Calculated properties

Calculations on the H–P complex (Hᵢ–P_Si) in alpha-quartz SiO₂ (charge -1, spin 1/2, about C1 symmetry, nucleus: O with 1 Si at 1.59 Å and 1 P at 1.72 Å, 1.72 Å from the atom with the most spin) with DD-PBE0 on HSE06 geometries (remark: this charge is never the stable one) yield an isotropic ¹⁷O hyperfine coupling a of -71.9 MHz, an axial ¹⁷O hyperfine coupling b (A∥ = a + 2b) of -9.85 MHz, a quadrupole coupling eQVzz/h of ¹⁷O of -5.86 MHz and a net spin on the atom (in its Voronoi cell) of 0.070 electrons. Calculations on Au migration by the vacancy mechanism in Ta (Im-3m) (path: the lowest for long-range travel, on Ta's site, paired with a vacancy of Ta) with PBEsol yield a migration barrier of 1.29 eV. With rev-vdW-DF2, we obtain for CHC-covered Al-terminated γ-TiAl(110) (simulation cell of 1.37 nm² in the surface plane) (remark: the surface itself rearranges) a work function (8.8 per nm²) of 3.40 eV and a mean Bader charge per adsorbate (8.8 per nm²) of -2.11 e. With rev-vdW-DF2, we obtain for C₂H₄* on Si-terminated Mo₅Si₃(110) a shortest bond from adsorbate C to surface Si of 1.92 Å, a C-H bond length within the adsorbate of 1.10 Å and a C-C bond length within the adsorbate of 1.55 Å. With B2GP-PLYP-D3(BJ)//ωB97X-D3(BJ), we obtain for the loss of O₂CH from Pt(O₂CH)₂ to give Pt(O₂CH) in the gas phase (remark: not checked against measurements) a bond dissociation energy at 0 K of 4.85 eV. Calculations on B on C's site next to B on C's site in 4H-SiC (P63mc) (4H polytype, charge -1, spin 1/2, on the quasi-cubic site of C and the quasi-cubic site of C, about Cs symmetry, nucleus: Si with 3 C at 1.89 to 1.90 Å and 1 B at 1.92 Å, 1.92 Å from the atom with the most spin, mean of 2 alike) with HSE06 (remark: the isotropic part lacks core polarization) yield a principal ²⁹Si hyperfine value (smallest in size) of 12.7 MHz, a principal ²⁹Si hyperfine value (middle in size) of 13.3 MHz and a principal ²⁹Si hyperfine value (largest in size) of 14.3 MHz. With HSE06 on r2SCAN geometries, we obtain for an In atom (bonded to 6 O; to 5 O without the defect; 2.64 Å from the defect) at an O vacancy holding one H (charge +1; as H on metal; the missing O was bonded to 3 In and 1 Ga; nearest metals In at 1.9 Å, In at 2.5 Å, In at 2.6 Å, Ga at 2.7 Å and Zn at 3.0 Å) in amorphous indium gallium zinc oxide with an atomic ratio of In:Ga:Zn = 1:2:1 (remark: such values missed their lab check, which had only other elements; a learned potential made the glass; includes a lasting rearrangement of the glass; the sign means little, as η is near 1) a quadrupole coupling C_Q of ¹¹⁵In of -204 MHz. With LC-ωPBE-D3(BJ)/SMD//B3LYP-D4, we obtain for aqueous-phase scission of the gallium–oxygen bond in Ga(OH)F(H₂O)-OGa(OH)₂(H₂O) (a molecular model for Ga₂O₃) by the F⁻ ion (3 additional explicit water molecules, 1 M etchant, pathway in which the metal first binds the incoming group) (remark: this method missed its lab check; the change with temperature is unreliable; the metal has fewer neighbors than in many solids, so may react far more easily than its film; the metal may hold too few waters; ωB97M-V's barriers on metals are below measured ones; forms with a further bridge, which can be much lower, were left out) a log10 of the Eyring rate per bond in s⁻¹ (80 °C, 1 mol/L of etchant) of 8.5. Calculations on the surface reaction CH₃C(ads) + O(ads) → CH₂C(ads) + OH(ads) on Ir(111) with harmonic transition-state theory on rev-vdW-DF2 (remark: this method missed its lab check on barriers) yield a log10 of the forward rate constant in s⁻¹ (200 °C, per site at unit coverages) of -3.5, a log10 of the forward rate constant in s⁻¹ (300 °C, per site at unit coverages) of -0.7, a log10 of the forward rate constant in s⁻¹ (400 °C, per site at unit coverages) of 1.3 and a log10 of the backward rate constant in s⁻¹ (300 °C, per site at unit coverages) of 3.6. Calculations on the 24 Ga atoms in low-density amorphous structure of InGaZnO₄ at 4.75 grams per cubic centimetre (undefected host, quenched structure no. 4) with LAK on r2SCAN geometries (remark: such values missed their lab check; a learned potential made the glass) yield a mean size of the quadrupole coupling C_Q of ⁷¹Ga (over all) of 18.7 MHz and a mean size of the quadrupole coupling C_Q of ⁷¹Ga (over the 22 bonded to 4 O) of 19.2 MHz. With r2SCAN, we obtain for the H–Zn complex (Hᵢ–Zn_In) in bixbyite In₂O₃ (Ia-3) (charge 0, C1 symmetry, local vibrational mode: the 2nd highest of 3, a bend or wag of H across its bond to O) an isotope shift of the harmonic wavenumber (D in place of the defect's H) of -320.8 cm-1 and a harmonic H/D wavenumber ratio (D in place of the defect's H) of 1.397. With B3LYP-D4/C-PCM, we obtain for the second transition state in the aqueous cleavage of the Ge-Ge bond of Ge(GeH3)2(OH)-GeH3 (a cluster model of germanium) by F⁻ (3 further explicit waters, etchant at 1 mol/L, direct path with no adduct; at this point: H transfer) a Ge-Ge distance (bond to the leaving group) of 4.139 Å and a magnitude of the imaginary frequency of 1378 cm-1. With r2SCAN+rVV10, we obtain for the etch step CF4(g) → CF3 (on 1 Ru) + F (on 3 Ru) (CF4 breaking its C-F bond) on uncovered Ru(0001) surface (lateral cell area of 1.01 nm²) a Bader charge of the reacting Ru atom at the transition state of 0.09 e, a Bader charge of the reacting C atom at the transition state of 2.21 e and a Bader charge of the reacting F atom at the transition state of -0.65 e. With optB88-vdW//rev-vdW-DF2, we obtain for the bond scission of adsorbed Al(CH₃)₂F that gives Al(CH₃)₂* and F* on molybdenum (111) (remark: the same calculation in rev-vdW-DF2 missed its lab check) an activation barrier from the adsorbed reactant of 0.76 eV and an energy of the transition state relative to the gas-phase reactant of -2.14 eV. With LDA, we obtain for wurtzite GaN with 8.33% Lu on the cation sublattice (film orientation (0001), -1% biaxial strain, Ga₄₄Lu₄N₄₈ simulation cell, one quasi-random structure) (remark: not checked against measurements) an electromechanical coupling kt² of 2.0 %. With a collision-limit estimate on ωB97M-V//PBE0-D3(BJ), we obtain for the gas-phase reaction TiCp2(OiPr)2 → TiCp2(OiPr) + OiPr (remark: not checked against measurements) a log10 of an upper bound on the high-pressure rate constant in s⁻¹ (200 °C) of -8.1, a log10 of an upper bound on the high-pressure rate constant in s⁻¹ (300 °C) of -3.1 and a log10 of an upper bound on the high-pressure rate constant in s⁻¹ (400 °C) of 0.4.